Computed values

Q: What does HSE06 hybrid DFT give for the (110) surface plane of TlCu3Se2 (space group C2/m, no. 12) (11.1 Å thick film)?
A: The VBM depth below vacuum is 4.66 eV.

Task: estimate the HSE12 result for the (010) surface plane of BaI4 (space group P-1, no. 2) (15.7 Å thick film).
Answer: VBM depth below vacuum 6.65 eV

Q: What does N12-SX give for the (010) surface plane of CsBeBr3 (space group Cmc2_1, no. 36) (21.4 Å thick film) (remark: doubtful: the cells may differ in a second way, such as a distortion that only some of them made, so their differences needn't come from the stated change)?
A: The VBM depth below vacuum is 7.04 eV.

Q: What does EV93 give for a free-standing 2D crystal of Sr2ZnO2I2 (space group I4/mmm, no. 139) (number of layers: 1)?
A: The VBM depth below vacuum is 4.73 eV.

Task: estimate the vdW-DF result for the (010) surface plane of NbVO5 (space group P2_1/m, no. 11) (3.7 Å thick film).
Answer: VBM depth below vacuum 6.90 eV

Task: estimate the HSE06 hybrid DFT result for a free-standing 2D crystal of ScSbSe3 (space group R3m, no. 160) (number of layers: 1) (remark: doubtful).
Answer: VBM depth below vacuum 6.57 eV

Task: estimate the HSE06+D3 result for a free-standing 2D crystal of Zr3S3Se2Te (space group Cm, no. 8) (number of layers: 1).
Answer: VBM depth below vacuum 5.57 eV

Task: estimate the HLE17 result for the (10-10) surface plane of In2AlAs3 (space group P6_3mc, no. 186) (3.6 Å thick film).
Answer: VBM depth below vacuum 6.25 eV

Task: estimate the HISS result for the (11-20) surface plane of RbGaSbH (space group P3m1, no. 156) (10.9 Å thick film).
Answer: VBM depth below vacuum 4.45 eV

Task: estimate the HISS+SOC result for the (11-20) surface plane of In3Ga2P2Sb3 (space group R3m, no. 160) (4.3 Å thick film).
Answer: VBM depth below vacuum 5.63 eV

Task: estimate the DFT-LDA result for a sheet of Hf3S5Te (space group P31m) (1 layer).
Answer: VBM depth below vacuum 6.01 eV

Q: What does r2SCAN meta-GGA give for the (11-20) surface plane of KBiSe2 (space group R3m, no. 160) (4.2 Å thick film)?
A: The VBM depth below vacuum is 4.74 eV.

Task: estimate the DFT-LDA result for the (001) surface plane of lead(II) oxide (space group P2_12_12_1, no. 19) (13.0 Å thick film).
Answer: VBM depth below vacuum 4.93 eV

Q: What does r2SCAN meta-GGA give for the (11-20) surface plane of ThCu2P2 (space group P-3m1, no. 164) (4.0 Å thick film)?
A: The VBM depth below vacuum is 3.37 eV.

Q: What does r²SCAN+SOC give for the (001) surface plane of La2WN4 (space group Fddd, no. 70) (16.4 Å thick film)?
A: The VBM depth below vacuum is 5.11 eV.

Task: estimate the HLE17 result for the (100) surface of Rb2SiH5F (space group I4mm) (5.7 Å film).
Answer: VBM depth below vacuum 5.93 eV

Task: estimate the r2SCAN meta-GGA result for the (100) surface plane of tetragonal thallium monosulfide (space group I4/mcm, no. 140) (3.8 Å thick film).
Answer: VBM depth below vacuum 5.71 eV

Q: What does r2SCAN meta-GGA give for a sheet of HfSTe?
A: The VBM depth below vacuum is 5.12 eV.

Q: What does DFT (PBEsol) give for the (100) surface plane of indium tantalate (space group Cmmm, no. 65) (10.1 Å thick film)?
A: The VBM depth below vacuum is 6.48 eV.

Task: estimate the HISS result for the (11-20) surface plane of CdHgZn3Te5 (space group R3m, no. 160) (8.8 Å thick film).
Answer: VBM depth below vacuum 5.92 eV

Task: estimate the r²SCAN+D4 result for the neutral point defect V_Te in a sheet of InGaSTe (36-atom supercell) (remark: doubtful).
Answer: VBM depth below vacuum 5.94 eV

Q: What does vdW-DF2 give for the (010) surface of CsTlCu2Cl4 (space group I222) (11.9 Å film)?
A: The VBM depth below vacuum is 6.25 eV.

Q: What does HSE06 hybrid DFT give for the (100) surface of Mg2Cd3Se2Te3 (space group Imm2) (4.5 Å film)?
A: The VBM depth below vacuum is 6.08 eV.

Q: What does PBEsol+U give for a film with its surfaces parallel to the (001) planes of Ni4ZnO5 (around 7 Å thick, {110} surface in the parent cubic setting, substitutional Fe on the outermost Ni sites)?
A: The VBM depth below vacuum is 4.62 eV.